We ran r2SCAN+rVV10 on PdPt₄Te₈ in R3̄m and found that its interband ε2 (3 eV) is 8.5 and its interband ε2 (5 eV) is 8.3.
When Y₃Cu₄As₄O₂ in I4/mmm is calculated with r2SCAN meta-GGA, the interband ε2 (3 eV) is 9.2 and the interband ε2 (5 eV) is 7.7.
When CrFeNi in I4mm is calculated with r2SCAN meta-GGA, the interband ε2 (0.5 eV) is 25, the interband ε2 (0.75 eV) is 18, the interband ε2 (1 eV) is 43, the interband ε2 (1.25 eV) is 47, the interband ε2 (1.5 eV) is 56 and the interband ε2 (2 eV) is 30.
When HfTi₄Ru in C2/m is calculated with r2SCAN meta-GGA, the interband ε2 (0.5 eV) is 68, the interband ε2 (0.75 eV) is 45, the interband ε2 (1 eV) is 34, the interband ε2 (1.25 eV) is 28, the interband ε2 (1.5 eV) is 29 and the interband ε2 (2 eV) is 27.
We ran r2SCAN+rVV10 on Sr3ZnAl in Cmcm and found that its interband ε2 (0.5 eV) is 78, its interband ε2 (0.75 eV) is 46, its interband ε2 (1 eV) is 26, its interband ε2 (1.25 eV) is 18, its interband ε2 (1.5 eV) is 16 and its interband ε2 (2 eV) is 9.0.
We ran r2SCAN meta-GGA on Hf₃RhC in Cmcm and found that its interband ε2 (3 eV) is 11 and its interband ε2 (5 eV) is 9.4.
When ZrFeIr₄Zn₂ in P4/mmm is calculated with r2SCAN meta-GGA, the interband ε2 (3 eV) is 25 and the interband ε2 (5 eV) is 10.
We ran r2SCAN meta-GGA on Mg₂NiIr₃Sn₄ in P4̄m2 and found that its interband ε2 (0.5 eV) is 63, its interband ε2 (0.75 eV) is 43, its interband ε2 (1 eV) is 35, its interband ε2 (1.25 eV) is 30, its interband ε2 (1.5 eV) is 26 and its interband ε2 (2 eV) is 20.
We ran r2SCAN meta-GGA on Ra2Ge in Pnma and found that its interband ε2 (3 eV) is 11 and its interband ε2 (5 eV) is 3.0.
We ran r2SCAN meta-GGA on Mn2Ru in Cmcm and found that its interband ε2 (0.5 eV) is 66, its interband ε2 (0.75 eV) is 47, its interband ε2 (1 eV) is 44, its interband ε2 (1.25 eV) is 40, its interband ε2 (1.5 eV) is 34 and its interband ε2 (2 eV) is 30.
We ran r2SCAN meta-GGA on YRh₁₂B₆ in R3̄m and found that its interband ε2 (0.5 eV) is 90, its interband ε2 (0.75 eV) is 48, its interband ε2 (1 eV) is 39, its interband ε2 (1.25 eV) is 36, its interband ε2 (1.5 eV) is 34 and its interband ε2 (2 eV) is 27.
We ran r2SCAN meta-GGA on Sc₆Sn₂P in P6̄2m and found that its interband ε2 (3 eV) is 11 and its interband ε2 (5 eV) is 8.5.